DFT results

According to r²SCAN, CsNbWO6 (Cc) has a modulus of rigidity (G) of 49 GPa and a Young's modulus E of 127 GPa.
At the r2SCAN+rVV10 level, ordered K0.5Na0.5SnCl3 (R3) shows a modulus of rigidity (G) of 2 GPa and a Young's modulus E of 7 GPa.
According to r²SCAN, Tb3Al (P63/mmc) has a modulus of rigidity (G) of 34 GPa and a Young's modulus E of 84 GPa.
At the r²SCAN level, ScTaCN (P4/mmm) shows a modulus of rigidity (G) of 210 GPa and a Young's modulus E of 504 GPa.
At the PBEsol level, Mg2CuAl3 (P63/mmc) shows a modulus of rigidity (G) of 39 GPa and a Young's modulus E of 101 GPa.
At the r2SCAN+U level, Pb2FeTaO6 (R3) shows a modulus of rigidity (G) of 40 GPa and a Young's modulus E of 107 GPa.
According to r²SCAN, NbCu2 (P6/mmm) (no spin) has a modulus of rigidity (G) of 89.2 GPa and a Young's modulus E of 230 GPa.
According to r²SCAN, NdOs3IrSb12 (R-3) has a modulus of rigidity (G) of 70 GPa and a Young's modulus E of 174 GPa.